Computed values

crystal & space group & functional & remark & result \\
\hline
LaLuO$_3$ (lanthanum lutetium oxide) & P-6m2 & MACE-MPA-0 (machine-learned potential) & - & c$_{44}$ 21.84 GPa; Voigt-Reuss-Hill Poisson ratio ν$_{VRH}$ 0.355; polycrystalline longitudinal sound velocity 4.695 km s⁻¹; S-wave velocity of the polycrystalline material 2.226 km s⁻¹; θ$_D$ from elastic constants 275.1 K \\
RbCrVCl$_6$ & P312 & MACE-MPA-0 (machine-learned potential) & - & c$_{44}$ 5.08 GPa; Voigt-Reuss-Hill Poisson ratio ν$_{VRH}$ 0.278; polycrystalline longitudinal sound velocity 3.222 km s⁻¹; S-wave velocity of the polycrystalline material 1.787 km s⁻¹; θ$_D$ from elastic constants 192.2 K \\
In$_2$PSb & I-42d & GAM & - & c$_{44}$ 33.30 GPa; Voigt-Reuss-Hill Poisson ratio ν$_{VRH}$ 0.239; empirical Vickers hardness estimate 3.889 GPa; polycrystalline longitudinal sound velocity 3.882 km s⁻¹; S-wave velocity of the polycrystalline material 2.272 km s⁻¹; θ$_D$ from elastic constants 236.7 K \\
V$_5$CoPt$_4$ & P4/mmm & SevenNet-0 (machine-learned potential) & - & c$_{44}$ 105.5 GPa; Voigt-Reuss-Hill Poisson ratio ν$_{VRH}$ 0.384; polycrystalline longitudinal sound velocity 5.075 km s⁻¹; S-wave velocity of the polycrystalline material 2.199 km s⁻¹; θ$_D$ from elastic constants 309.0 K \\
SrZnO2 & P3121 & rigid-ion Morse (force field) & - & c$_{44}$ 26.30 GPa; Voigt-Reuss-Hill Poisson ratio ν$_{VRH}$ 0.364; polycrystalline longitudinal sound velocity 4.932 km s⁻¹; S-wave velocity of the polycrystalline material 2.278 km s⁻¹; θ$_D$ from elastic constants 306.6 K \\
GeSbSe$_3$ & R-3 & rev-vdW-DF2 & - & c$_{44}$ 12.42 GPa; ω$_{max}$(Γ) of the simulation cell 303.6 1/cm; Voigt-Reuss-Hill Poisson ratio ν$_{VRH}$ 0.271 \\
VMn$_2$As & Fm-3m & DFT-r2SCAN & - & c$_{44}$ 112.8 GPa; Voigt-Reuss-Hill Poisson ratio ν$_{VRH}$ 0.296; polycrystalline longitudinal sound velocity 7.025 km s⁻¹; S-wave velocity of the polycrystalline material 3.779 km s⁻¹; θ$_D$ from elastic constants 557.5 K \\
Cs4MgAs2 & R-3m & DFT-HSE06 & - & c$_{44}$ 3.26 GPa; Voigt-Reuss-Hill Poisson ratio ν$_{VRH}$ 0.310; polycrystalline longitudinal sound velocity 2.311 km s⁻¹; S-wave velocity of the polycrystalline material 1.214 km s⁻¹; θ$_D$ from elastic constants 110.3 K \\
Ga$_4$AlAs$_3$Sb$_2$ & R3m & PET-OMat-S (machine-learned potential) & - & c$_{44}$ 29.44 GPa; Voigt-Reuss-Hill Poisson ratio ν$_{VRH}$ 0.244; empirical Vickers hardness estimate 4.834 GPa; polycrystalline longitudinal sound velocity 4.399 km s⁻¹; S-wave velocity of the polycrystalline material 2.561 km s⁻¹; θ$_D$ from elastic constants 284.3 K \\
Cd$_2$SPo & I-42d & PET-MAD-S 1.6 (machine-learned potential) & - & c$_{44}$ 19.12 GPa; Voigt-Reuss-Hill Poisson ratio ν$_{VRH}$ 0.365; polycrystalline longitudinal sound velocity 3.194 km s⁻¹; S-wave velocity of the polycrystalline material 1.472 km s⁻¹; θ$_D$ from elastic constants 157.0 K \\
SrRuRhP$_2$ & I-4m2 & PET-MAD-S 1.6 (machine-learned potential) & - & c$_{44}$ 11.45 GPa; Voigt-Reuss-Hill Poisson ratio ν$_{VRH}$ 0.328; polycrystalline longitudinal sound velocity 4.728 km s⁻¹; S-wave velocity of the polycrystalline material 2.394 km s⁻¹; θ$_D$ from elastic constants 300.4 K \\
Ti$_5$Pt$_4$Pd & P4/mmm & EAM (force field) & - & c$_{44}$ 55.31 GPa; Voigt-Reuss-Hill Poisson ratio ν$_{VRH}$ 0.396; polycrystalline longitudinal sound velocity 4.135 km s⁻¹; S-wave velocity of the polycrystalline material 1.716 km s⁻¹; θ$_D$ from elastic constants 228.4 K \\
LaBiPbSnO$_6$ & R3 & DFT-r2SCAN & - & c$_{44}$ 28.99 GPa; Voigt-Reuss-Hill Poisson ratio ν$_{VRH}$ 0.350; polycrystalline longitudinal sound velocity 3.867 km s⁻¹; S-wave velocity of the polycrystalline material 1.857 km s⁻¹; θ$_D$ from elastic constants 248.7 K \\
Ni6AuAg3Sn2 & P3m1 & PET-OMat-S (machine-learned potential) & - & c$_{44}$ 30.45 GPa; ω$_{max}$(Γ) of the simulation cell 283.1 1/cm; Voigt-Reuss-Hill Poisson ratio ν$_{VRH}$ 0.353; polycrystalline longitudinal sound velocity 4.188 km s⁻¹; S-wave velocity of the polycrystalline material 1.995 km s⁻¹; θ$_D$ from elastic constants 263.8 K \\
RbK5AsBi & P-6m2, no. 187 & MACE-MPA-0 (machine-learned potential) & - & c$_{44}$ 4.60 GPa; ω$_{max}$(Γ) of the simulation cell 132.1 1/cm; mixing enthalpy with respect to P-6m2 K$_6$AsBi and P-6m2 Rb$_6$AsBi 19.86 meV atom⁻¹; Voigt-Reuss-Hill Poisson ratio ν$_{VRH}$ 0.315; polycrystalline longitudinal sound velocity 2.585 km s⁻¹; S-wave velocity of the polycrystalline material 1.343 km s⁻¹ \\
In$_8$Ga & I4/mmm & MACE-MPA-0 (machine-learned potential) & doubtful: it relaxed to a cell whose proportions differ from the given one's by over 8% & c$_{44}$ 6.62 GPa; ω$_{max}$(Γ) of the simulation cell 91.78 1/cm; Voigt-Reuss-Hill Poisson ratio ν$_{VRH}$ 0.437; polycrystalline longitudinal sound velocity 2.375 km s⁻¹; S-wave velocity of the polycrystalline material 0.793 km s⁻¹; θ$_D$ from elastic constants 90.40 K \\
Ta$_2$Nb$_2$Ru & I4/mmm & SevenNet-l3i5 (machine-learned potential) & - & c$_{44}$ 28.40 GPa; Voigt-Reuss-Hill Poisson ratio ν$_{VRH}$ 0.435; polycrystalline longitudinal sound velocity 4.613 km s⁻¹; S-wave velocity of the polycrystalline material 1.559 km s⁻¹; θ$_D$ from elastic constants 204.2 K \\
Sc$_3$Pd$_2$In$_3$ & P-62m & PET-MAD-S 1.6 (machine-learned potential) & - & c$_{44}$ 59.05 GPa; Voigt-Reuss-Hill Poisson ratio ν$_{VRH}$ 0.238; polycrystalline longitudinal sound velocity 4.512 km s⁻¹; S-wave velocity of the polycrystalline material 2.647 km s⁻¹; θ$_D$ from elastic constants 320.6 K \\
NbIr$_2$Rh & P4/mmm & MACE-MPA-0 (machine-learned potential) & - & c$_{44}$ 191.9 GPa; Voigt-Reuss-Hill Poisson ratio ν$_{VRH}$ 0.276 \\
TaFePt$_2$ & I4/mmm & EAM (force field) & - & c$_{44}$ 85.49 GPa; Voigt-Reuss-Hill Poisson ratio ν$_{VRH}$ 0.386; polycrystalline longitudinal sound velocity 4.101 km s⁻¹; S-wave velocity of the polycrystalline material 1.767 km s⁻¹; θ$_D$ from elastic constants 243.8 K \\
Ir$_2$CoNi & I-4m2 & MACE-MPA-0 (machine-learned potential) & - & c$_{44}$ 165.1 GPa; Voigt-Reuss-Hill Poisson ratio ν$_{VRH}$ 0.289; polycrystalline longitudinal sound velocity 5.412 km s⁻¹; S-wave velocity of the polycrystalline material 2.948 km s⁻¹; θ$_D$ from elastic constants 418.2 K \\
InGaSTe & P-3m1 & MACE-MPA-0+D3(BJ) (machine-learned potential) & - & c$_{44}$ 4.86 GPa; Voigt-Reuss-Hill Poisson ratio ν$_{VRH}$ 0.337 \\
MnCo$_3$ & P-6m2 & PET-OMat-S (machine-learned potential) & - & c$_{44}$ 92.17 GPa; Voigt-Reuss-Hill Poisson ratio ν$_{VRH}$ -0.010; polycrystalline longitudinal sound velocity 4.825 km s⁻¹; S-wave velocity of the polycrystalline material 3.428 km s⁻¹; θ$_D$ from elastic constants 502.7 K \\
YTi2Ni9 & R-3m & SevenNet-l3i5 (machine-learned potential) & - & c$_{44}$ 59.38 GPa; ω$_{max}$(Γ) of the simulation cell 362.4 1/cm; Voigt-Reuss-Hill Poisson ratio ν$_{VRH}$ 0.333; polycrystalline longitudinal sound velocity 5.930 km s⁻¹; S-wave velocity of the polycrystalline material 2.968 km s⁻¹; θ$_D$ from elastic constants 422.9 K \\